## stack of monoclinic ZrO2(001) on amorphous SiO2, the stack's interface 1
HISS results
remark: one small model of the interface; the same calculation in HSE06 missed its lab check
valence band offset (VBM of monoclinic ZrO2 less that of amorphous SiO2): 0.62 eV
conduction band offset (CBM of amorphous SiO2 less that of monoclinic ZrO2): 1.89 eV

## monolayer MoSe2 on a polar monolayer of α-In2Se3-type In2S3, 2×2 on √3×√3 cells, rotated by 30°, the polar layer strained to fit, the polar layer's dipole towards MoSe2, which lies on its fourfold side
optB86b-vdW results
remark: not checked against measurements
VBO (MoSe2 − polar layer): 0.073 eV
MoSe2 VBM vs. vacuum below the polar layer: -6.967 eV
CB offset of MoSe2 measured from the polar layer's CB edge: 0.297 eV
MoSe2 CBM referenced to the vacuum level on the polar-layer side: -5.432 eV

## stack of pseudomorphic Si on Si0.75Ge0.25(001), the stack's interface 2
HISS results
remark: the same calculation in HSE06 missed its lab check
valence band offset (VBM of Si0.75Ge0.25 less that of Si): 0.18 eV

## a stack of SiO2 on the polar faces of 4H-SiC (model 3), interface 1, the Si face, (0001), of 4H-SiC against SiO2
DFT-r2SCAN results
remark: one small model of the interface; the same calculation in HSE06 missed its lab check
valence band offset (VBM of 4H-SiC less that of amorphous SiO2): 2.08 eV
conduction band offset (CBM of amorphous SiO2 less that of 4H-SiC): 1.68 eV

## a stack of amorphous Al2O3 on amorphous InGaZn4O7, interface 1
DFT-HSE06 results
remark: one small model of the interface; this method missed its lab check
valence band offset, VBM of amorphous InGaZn4O7 minus VBM of amorphous Al2O3: -0.15 eV
E_CBM(a-Al2O3) − E_CBM(a-InGaZn4O7): 3.11 eV

## stack of amorphous Al2O3 on β-Ga2O3(-201), the stack's interface 2
DFT-HSE06 results
remark: one small model of the interface; this method missed its lab check
valence band offset (VBM of β-Ga2O3 less that of amorphous Al2O3): -0.71 eV
conduction band offset (CBM of amorphous Al2O3 less that of β-Ga2O3): 1.96 eV

## 2D heterojunction of monolayer PtSe2 and polar α-In2Se3-structured monolayer Ga2S3, 1x1 on 1x1, misfit strain in the polar layer, its P away from PtSe2, 6-coordinate side at the interface
rev-vdW-DF2 results
remark: not checked against measurements
VBO (PtSe2 − polar layer): 1.318 eV
PtSe2 VBM vs. vacuum below the polar layer: -4.524 eV

## stack of nitrided GeO2 on Ge(001), the stack's interface 1
HISS results
remark: one small model of the interface; the same calculation in HSE06 missed its lab check
valence band offset, E_VBM(Ge) − E_VBM(a-GeO2): 4.01 eV
conduction-band discontinuity ΔEc, amorphous GeO2 minus Ge: 1.35 eV

## stack of SiO2 on relaxed Si0.5Ge0.5(001), the stack's interface 1
HISS results
remark: one small model of the interface; the alloy is an ordered stand-in; the same calculation in HSE06 missed its lab check
VBM difference, Si0.5Ge0.5 minus amorphous SiO2: 4.83 eV
conduction band offset, EC(a-SiO2) − EC(Si0.5Ge0.5): 2.53 eV

## a stack of HfO2 on Si(001), interface 2, the lower (001) face of Si against HfO2
HISS results
remark: one small model of the interface; the same calculation in HSE06 missed its lab check
valence band offset, E_VBM(Si) − E_VBM(a-HfO2): 3.23 eV
conduction-band discontinuity ΔEc, amorphous HfO2 minus Si: 1.72 eV

## stack of amorphous HfO2 on monolayer MoS2, the stack's interface 2
TASK results
remark: one small model of the interface; the same calculation in HSE06 missed its lab check
valence band offset (VBM of monolayer MoS2 less that of amorphous HfO2): 0.42 eV
conduction band offset (CBM of amorphous HfO2 less that of monolayer MoS2): 3.14 eV

## stack of amorphous SiO2 on β-Ga2O3(-201), the stack's interface 2
TASK results
remark: one small model of the interface; the same calculation in HSE06 missed its lab check
valence band offset (VBM of β-Ga2O3 less that of amorphous SiO2): 0.42 eV
conduction band offset (CBM of amorphous SiO2 less that of β-Ga2O3): 3.86 eV

## amorphous Y2O3 layer deposited on amorphous SiO2, the stack's interface 1
DFT-r2SCAN results
remark: one small model of the interface; the same calculation in HSE06 missed its lab check
valence band offset, VBM of amorphous Y2O3 minus VBM of amorphous SiO2: 1.26 eV
E_CBM(a-SiO2) − E_CBM(a-Y2O3): 0.92 eV

## InSe/α-In2Se3 heterostructure (monolayer on polar monolayer), 1x1 on 1x1, misfit strain in the polar layer, its P away from InSe, 6-coordinate side at the interface
rev-vdW-DF2 with spin-orbit coupling results
remark: not checked against measurements
VBO (InSe − polar layer): 0.318 eV
InSe VBM vs. vacuum below the polar layer: -4.924 eV

## a stack of amorphous HfO2 on amorphous In2O3, interface 1
TASK results
remark: one small model of the interface; the same calculation in HSE06 missed its lab check
valence band offset, VBM of amorphous In2O3 minus VBM of amorphous HfO2: 0.30 eV
E_CBM(a-HfO2) − E_CBM(a-In2O3): 3.00 eV

## stack of orthorhombic HfO2(100) on amorphous SiO2, the stack's interface 1
TASK results
remark: one small model of the interface; the same calculation in HSE06 missed its lab check
valence band offset (VBM of orthorhombic HfO2 less that of amorphous SiO2): 0.56 eV
conduction band offset (CBM of amorphous SiO2 less that of orthorhombic HfO2): 2.14 eV

## stack of HfO2/SiO2 on Si(001) (model 2), interface 4, the lower (001) face of Si against SiO2
DFT-r2SCAN results
remark: one small model of the interface; the same calculation in HSE06 missed its lab check
valence band offset, E_VBM(Si) − E_VBM(a-SiO2): 3.13 eV
conduction-band discontinuity ΔEc, amorphous SiO2 minus Si: 2.47 eV

## stack of nitrided SiO2 on Si0.75Ge0.25(110) strained to Si, the stack's interface 1
HISS results
remark: one small model of the interface; the same calculation in HSE06 missed its lab check
VBM difference, Si0.75Ge0.25 minus amorphous SiO2: 4.26 eV
conduction band offset, EC(a-SiO2) − EC(Si0.75Ge0.25): 3.13 eV

## single HfSe2 sheet placed on a single polar sheet of CuInP2Se6, √3×√3/1×1 supercell, twist angle 30°, polar layer strained to match, its polarization pointing toward HfSe2, which is on its Cu side
HSE06 on r2SCAN+rVV10 geometries results
remark: not checked against measurements
VBO (HfSe2 − polar layer): 0.090 eV
HfSe2 VBM vs. vacuum below the polar layer: -6.424 eV
CB offset of HfSe2 measured from the polar layer's CB edge: -0.625 eV
HfSe2 CBM referenced to the vacuum level on the polar-layer side: -5.141 eV

## a stack of HfO2 on In-terminated InAs(001), interface 1, the upper cation-terminated (001) face of InAs against HfO2
HISS results
remark: one small model of the interface; the same calculation in HSE06 missed its lab check
VBM difference, InAs minus amorphous HfO2: 2.95 eV
conduction band offset, EC(a-HfO2) − EC(InAs): 2.86 eV

## Al2O3/Si(001) stack, interface 2, the lower (001) face of Si against Al2O3
DFT-HSE06 results
remark: one small model of the interface; this method missed its lab check
valence band offset, E_VBM(Si) − E_VBM(a-Al2O3): 3.43 eV
conduction-band discontinuity ΔEc, amorphous Al2O3 minus Si: 0.88 eV

## stack of Al2O3 on Ga-terminated GaSb(001), interface 1, the upper cation-terminated (001) face of GaSb against Al2O3
DFT-HSE06 results
remark: one small model of the interface; this method missed its lab check
VBM difference, GaSb minus amorphous Al2O3: 3.08 eV
conduction band offset, EC(a-Al2O3) − EC(GaSb): 1.81 eV

## stack of pseudomorphic Si0.5Ge0.5 on Si(001), the stack's interface 2
TASK results
remark: the same calculation in HSE06 missed its lab check
valence band offset (VBM of Si0.5Ge0.5 less that of Si): 0.49 eV

## a stack of SiO2 on Si3N4, interface 1
DFT-HSE06 results
remark: one small model of the interface; this method missed its lab check
valence band offset, VBM of amorphous Si3N4 minus VBM of amorphous SiO2: 2.42 eV
E_CBM(a-SiO2) − E_CBM(a-Si3N4): 0.61 eV

## a stack of Al2O3 on As-terminated In0.5Ga0.5As(001), interface 1, the upper As-terminated (001) face of In0.5Ga0.5As against Al2O3
HISS results
remark: one small model of the interface; the alloy is an ordered stand-in; the same calculation in HSE06 missed its lab check
VBM difference, In0.5Ga0.5As minus amorphous Al2O3: 4.67 eV
conduction band offset, EC(a-Al2O3) − EC(In0.5Ga0.5As): 0.99 eV

## single BN sheet placed on a single polar sheet of CuBiP2Se6, √7×√7/1×1 supercell, twist angle 19°, polar layer strained to match, its polarization pointing toward BN, which is on its Cu side
HSE06 on r2SCAN+rVV10 geometries results
remark: not checked against measurements
VBO (BN − polar layer): -0.676 eV
BN VBM vs. vacuum below the polar layer: -7.040 eV
CB offset of BN measured from the polar layer's CB edge: 3.138 eV
BN CBM referenced to the vacuum level on the polar-layer side: -1.031 eV

## amorphous HfO2 layer deposited on amorphous InGaZn4O7, the stack's interface 2
TASK results
remark: one small model of the interface; the same calculation in HSE06 missed its lab check
valence band offset, VBM of amorphous InGaZn4O7 minus VBM of amorphous HfO2: 0.20 eV
E_CBM(a-HfO2) − E_CBM(a-InGaZn4O7): 2.87 eV

## a stack of SiO2 on GaN(1-100), interface 1
DFT-HSE06 results
remark: one small model of the interface; this method missed its lab check
VBM difference, GaN minus amorphous SiO2: 0.89 eV
conduction band offset, EC(a-SiO2) − EC(GaN): 3.37 eV

## a stack of amorphous SiO2 on monolayer MoS2, interface 1
r2SCAN+rVV10 results
remark: one small model of the interface; the same calculation in HSE06 missed its lab check
valence band offset (VBM of monolayer MoS2 less that of amorphous SiO2): 2.07 eV
conduction band offset (CBM of amorphous SiO2 less that of monolayer MoS2): 2.45 eV

## monolayer HfSe2 on a polar monolayer of α-In2Se3-type In2S3, 1×1 on 1×1 cells, the polar layer strained to fit, the polar layer's dipole towards HfSe2, which lies on its fourfold side
r2SCAN+rVV10 results
remark: not checked against measurements
VBO (HfSe2 − polar layer): -0.385 eV
HfSe2 VBM vs. vacuum below the polar layer: -7.592 eV
CB offset of HfSe2 measured from the polar layer's CB edge: -1.082 eV
HfSe2 CBM referenced to the vacuum level on the polar-layer side: -6.664 eV

## stack of SiO2 on relaxed Si0.25Ge0.75(001), the stack's interface 2
DFT-r2SCAN results
remark: one small model of the interface; the alloy is an ordered stand-in; the same calculation in HSE06 missed its lab check
VBM difference, Si0.25Ge0.75 minus amorphous SiO2: 3.74 eV
conduction band offset, EC(a-SiO2) − EC(Si0.25Ge0.75): 2.14 eV

## single SnS2 sheet placed on a single polar sheet of CuInP2Se6, √3×√3 SnS2 on the Cu-free side of the 1×1 polar layer, rotated 30°, polar layer strained to match and polarized away from the interface
rev-vdW-DF2 with spin-orbit coupling results
remark: not checked against measurements
VBO (SnS2 − polar layer): -1.017 eV
SnS2 VBM vs. vacuum below the polar layer: -6.427 eV
CB offset of SnS2 measured from the polar layer's CB edge: -0.271 eV
SnS2 CBM referenced to the vacuum level on the polar-layer side: -4.879 eV